First-principles data

According to RPBE//rev-vdW-DF2, OH adsorbed on IrSi(011) with Si termination (axes b < a < c) (1.57 nm² cell) (remark: not checked against measurements; the surface itself rearranges; at best metastable in rev-vdW-DF2) has an E_f per adsorbate at 12.7 nm⁻² (average, referenced to H₂O(g) and H₂(g)) of -0.15 eV.

At the optB88-vdW//rev-vdW-DF2 level, surface-bound Al(CH₃) on the mixed Al/Ni-terminated (110) plane of NiAl (0.94 nm² cell) (remark: not checked against measurements) shows an integral formation energy per adsorbate at 7.5 nm⁻², Al(s)/CH₄(g)/H₂(g) references of -0.40 eV, an integral formation energy per adsorbate at 8.5 nm⁻², Al(s)/CH₄(g)/H₂(g) references of -0.34 eV and an integral formation energy per adsorbate at 9.6 nm⁻², Al(s)/CH₄(g)/H₂(g) references of -0.09 eV.

At the optB88-vdW//rev-vdW-DF2 level, an adsorption layer of CH on the (210) facet of HfSi (silicon termination, cell edges b < c < a) (1.07 nm² cell) (remark: not checked against measurements) shows an E_f per adsorbate at 0.9 nm⁻² (average, referenced to CH₄(g) and H₂(g)) of 1.04 eV, an E_f per adsorbate at 3.7 nm⁻² (average, referenced to CH₄(g) and H₂(g)) of 1.08 eV, an E_f per adsorbate at 5.6 nm⁻² (average, referenced to CH₄(g) and H₂(g)) of 1.20 eV, an E_f per adsorbate at 7.5 nm⁻² (average, referenced to CH₄(g) and H₂(g)) of 1.27 eV, an E_f per adsorbate at 8.4 nm⁻² (average, referenced to CH₄(g) and H₂(g)) of 1.35 eV and an E_f per adsorbate at 9.4 nm⁻² (average, referenced to CH₄(g) and H₂(g)) of 1.44 eV.

According to r²SCAN+rVV10//rev-vdW-DF2, N/Pt(111) adlayer system with atomic N (1.29 nm² cell) has an adsorbate formation energy averaged over the layer, 0.8 nm⁻², with the chemical potential set by N₂(g) of -0.04 eV, an adsorbate formation energy averaged over the layer, 2.3 nm⁻², with the chemical potential set by N₂(g) of 0.07 eV, an adsorbate formation energy averaged over the layer, 4.7 nm⁻², with the chemical potential set by N₂(g) of 0.29 eV, an adsorbate formation energy averaged over the layer, 5.4 nm⁻², with the chemical potential set by N₂(g) of 0.36 eV, an adsorbate formation energy averaged over the layer, 7.0 nm⁻², with the chemical potential set by N₂(g) of 0.57 eV and an adsorbate formation energy averaged over the layer, 9.3 nm⁻², with the chemical potential set by N₂(g) of 0.88 eV.

At the optB88-vdW//rev-vdW-DF2 level, an adlayer of BH on Mo(110) (1.12 nm² cell) shows an E_f per adsorbate at 0.9 nm⁻² (average, referenced to BH₃(g) and H₂(g)) of -1.51 eV, an E_f per adsorbate at 5.3 nm⁻² (average, referenced to BH₃(g) and H₂(g)) of -1.85 eV, an E_f per adsorbate at 8.0 nm⁻² (average, referenced to BH₃(g) and H₂(g)) of -1.81 eV, an E_f per adsorbate at 10.7 nm⁻² (average, referenced to BH₃(g) and H₂(g)) of -1.78 eV, an E_f per adsorbate at 14.3 nm⁻² (average, referenced to BH₃(g) and H₂(g)) of -1.73 eV and an E_f per adsorbate at 16.9 nm⁻² (average, referenced to BH₃(g) and H₂(g)) of -1.58 eV.

At the rev-vdW-DF2 level, SiF adlayer on Si-terminated TiSi₂ (C54) (111) (1.36 nm² cell) (remark: not checked against measurements; at best metastable in rev-vdW-DF2) shows a mean energy of formation per adspecies at a surface density of 5.9 nm⁻², relative to HF(g), SiH₄(g) and H₂(g) of -1.50 eV.

At the rev-vdW-DF2 level, an adlayer of dmpd on Ru(10-11) (0.93 nm² cell, dmpd: 2,4-dimethylpentadienyl) (remark: not checked against measurements; a forced packing, past saturation) shows an E_f per adsorbate at 3.2 nm⁻² (average, referenced to CH₄(g) and H₂(g)) of 5.35 eV.

At the rev-vdW-DF2 level, an adlayer of CH3O on Al/Sc-terminated Al3Sc(111) (1.16 nm² cell) (remark: not checked against measurements; the surface itself rearranges; at best metastable in rev-vdW-DF2) shows a mean energy of formation per adspecies at a surface density of 11.2 nm⁻², relative to CH₄(g), H₂O(g) and H₂(g) of 0.00 eV.

According to r²SCAN+rVV10//rev-vdW-DF2, an adsorbed layer of CH₃O on Al-terminated RuAl(100) (1.07 nm² cell) (remark: not checked against measurements; the surface itself rearranges; at best metastable in rev-vdW-DF2; a forced packing, past saturation; may be far too high, as forms that rebuild the surface were set aside) has a mean energy of formation per adspecies at a surface density of 14.0 nm⁻², relative to CH₄(g), H₂O(g) and H₂(g) of 0.94 eV and a mean energy of formation per adspecies at a surface density of 14.9 nm⁻², relative to CH₄(g), H₂O(g) and H₂(g) of 1.17 eV.

At the r²SCAN+rVV10//rev-vdW-DF2 level, an adlayer of atomic I on Hf/N-terminated HfN(100) (1.03 nm² cell) (remark: not checked against measurements; the program warned about an electronic state) shows an adsorbate formation energy averaged over the layer, 7.8 nm⁻², with the chemical potential set by I2(g) of -2.34 eV.

According to rev-vdW-DF2, an adlayer of EtCp on Ni-terminated δ-Ni2Si(100) (axes b < a < c) (1.05 nm² cell) (remark: not checked against measurements) has an E_f per adsorbate at 1.0 nm⁻² (average, referenced to CH₄(g) and H₂(g)) of 5.38 eV, an E_f per adsorbate at 1.9 nm⁻² (average, referenced to CH₄(g) and H₂(g)) of 5.49 eV, an E_f per adsorbate at 2.9 nm⁻² (average, referenced to CH₄(g) and H₂(g)) of 5.98 eV, an E_f per adsorbate at 3.8 nm⁻² (average, referenced to CH₄(g) and H₂(g)) of 6.36 eV and an E_f per adsorbate at 4.8 nm⁻² (average, referenced to CH₄(g) and H₂(g)) of 6.79 eV.

At the rev-vdW-DF2 level, an adlayer of Cp on Si-terminated NbSi2(10-12) (2.05 nm² cell) (remark: not checked against measurements) shows an E_f per adsorbate at 0.5 nm⁻² (average, referenced to CH₄(g) and H₂(g)) of 5.08 eV, an E_f per adsorbate at 1.0 nm⁻² (average, referenced to CH₄(g) and H₂(g)) of 5.11 eV, an E_f per adsorbate at 1.5 nm⁻² (average, referenced to CH₄(g) and H₂(g)) of 5.22 eV, an E_f per adsorbate at 2.0 nm⁻² (average, referenced to CH₄(g) and H₂(g)) of 5.29 eV, an E_f per adsorbate at 2.4 nm⁻² (average, referenced to CH₄(g) and H₂(g)) of 5.35 eV and an E_f per adsorbate at 3.4 nm⁻² (average, referenced to CH₄(g) and H₂(g)) of 5.44 eV.

According to optB88-vdW//rev-vdW-DF2, atomic C adlayer on Si-terminated tetragonal MoSi₂(112) (1.24 nm² cell) (remark: not checked against measurements; the surface itself rearranges) has an E_f per adsorbate at 2.4 nm⁻² (average, referenced to CH₄(g) and H₂(g)) of 2.20 eV and an E_f per adsorbate at 4.8 nm⁻² (average, referenced to CH₄(g) and H₂(g)) of 2.23 eV.

At the r²SCAN+rVV10//rev-vdW-DF2 level, an adlayer of SiH3 on Si-terminated MnP-type RhSi(011) (axes b < a < c) (1.58 nm² cell) (remark: not checked against measurements) shows an E_f per adsorbate at 2.5 nm⁻² (average, referenced to SiH₄(g) and H₂(g)) of -1.22 eV, an E_f per adsorbate at 3.8 nm⁻² (average, referenced to SiH₄(g) and H₂(g)) of -1.11 eV, an E_f per adsorbate at 5.1 nm⁻² (average, referenced to SiH₄(g) and H₂(g)) of -1.03 eV, an E_f per adsorbate at 6.3 nm⁻² (average, referenced to SiH₄(g) and H₂(g)) of -0.93 eV, an E_f per adsorbate at 7.6 nm⁻² (average, referenced to SiH₄(g) and H₂(g)) of -0.78 eV and an E_f per adsorbate at 10.1 nm⁻² (average, referenced to SiH₄(g) and H₂(g)) of -0.52 eV.

According to optB88-vdW//rev-vdW-DF2, the CH₃C adlayer on the Si-terminated ZrSi₂(021) surface (c < a < b) (0.92 nm² cell) (remark: not checked against measurements; the surface itself rearranges) has an E_f per adsorbate at 8.7 nm⁻² (average, referenced to CH₄(g) and H₂(g)) of 2.25 eV and an E_f per adsorbate at 9.8 nm⁻² (average, referenced to CH₄(g) and H₂(g)) of 2.41 eV.

According to r²SCAN+rVV10//rev-vdW-DF2, surface-bound NH on the mixed Co/Si-terminated (110) plane of CoSi₂ (1.21 nm² cell) (remark: not checked against measurements; the surface itself rearranges; the thin slab's top layer has slid) has an E_f per adsorbate at 15.7 nm⁻² (average, referenced to NH₃(g) and H₂(g)) of -0.18 eV.

At the RPBE//rev-vdW-DF2 level, CN(ads) on Ni(111) (0.85 nm² cell) (remark: not checked against measurements; the surface itself rearranges; at best metastable in rev-vdW-DF2) shows a mean energy of formation per adspecies at a surface density of 10.6 nm⁻², relative to CH₄(g), NH₃(g) and H₂(g) of 3.53 eV.

According to rev-vdW-DF2, CH(ads) on Co(0001) (0.85 nm² cell) (remark: not checked against measurements; the program warned about an electronic state) has an E_f per adsorbate at 9.4 nm⁻² (average, referenced to CH₄(g) and H₂(g)) of 0.97 eV and an E_f per adsorbate at 11.8 nm⁻² (average, referenced to CH₄(g) and H₂(g)) of 1.08 eV.

At the optB88-vdW//rev-vdW-DF2 level, an adlayer of atomic Cl on Al-terminated Al3Ti(110) (1.4 nm² cell) (remark: not checked against measurements; lies above a mixture of thinner and denser layers in rev-vdW-DF2) shows an adsorbate formation energy averaged over the layer, 5.7 nm⁻², with the chemical potential set by Cl₂(g) of -2.27 eV.

According to rev-vdW-DF2, surface-bound OH on the mixed Ni/Si-terminated (111) plane of NiSi (1.16 nm² cell) (remark: not checked against measurements; the surface itself rearranges; lies above a mixture of thinner and denser layers in rev-vdW-DF2; may be far too high, as forms that rebuild the surface were set aside) has an E_f per adsorbate at 13.0 nm⁻² (average, referenced to H₂O(g) and H₂(g)) of -0.83 eV.

At the optB88-vdW//rev-vdW-DF2 level, an adlayer of CH3O on Si-terminated PtSi(011) (axes b < a < c) (1.58 nm² cell) (remark: not checked against measurements; the surface itself rearranges; may be far too high, as forms that rebuild the surface were set aside) shows a mean energy of formation per adspecies at a surface density of 7.6 nm⁻², relative to CH₄(g), H₂O(g) and H₂(g) of -0.18 eV, a mean energy of formation per adspecies at a surface density of 10.1 nm⁻², relative to CH₄(g), H₂O(g) and H₂(g) of 0.19 eV and a mean energy of formation per adspecies at a surface density of 10.8 nm⁻², relative to CH₄(g), H₂O(g) and H₂(g) of 0.32 eV.

At the rev-vdW-DF2 level, layer of Rh adatoms on the (110) surface of RhAl with mixed Al-Rh termination (1.01 nm² cell) (remark: not checked against measurements; lies above a mixture of thinner and denser layers in rev-vdW-DF2) shows an average formation energy per adsorbed species at 4.0 per square nanometre, referred to solid rhodium of 0.86 eV, an average formation energy per adsorbed species at 5.9 per square nanometre, referred to solid rhodium of 0.79 eV, an average formation energy per adsorbed species at 7.9 per square nanometre, referred to solid rhodium of 0.62 eV, an average formation energy per adsorbed species at 9.9 per square nanometre, referred to solid rhodium of 0.53 eV, an average formation energy per adsorbed species at 11.9 per square nanometre, referred to solid rhodium of 0.44 eV and an average formation energy per adsorbed species at 13.8 per square nanometre, referred to solid rhodium of 0.34 eV.

According to RPBE//rev-vdW-DF2, an adlayer of CN on Co/Si-terminated CoSi(100) (1.17 nm² cell) (remark: not checked against measurements; the surface itself rearranges; at best metastable in rev-vdW-DF2; may be far too high, as forms that rebuild the surface were set aside) has a mean energy of formation per adspecies at a surface density of 11.9 nm⁻², relative to CH₄(g), NH₃(g) and H₂(g) of 3.63 eV.

At the RPBE//rev-vdW-DF2 level, atomic I adlayer on Al-terminated θ-CuAl₂(001) (1.46 nm² cell) (remark: not checked against measurements; the surface itself rearranges) shows an adsorbate formation energy averaged over the layer, 7.5 nm⁻², with the chemical potential set by I2(g) of -0.91 eV and an adsorbate formation energy averaged over the layer, 8.2 nm⁻², with the chemical potential set by I2(g) of -0.83 eV.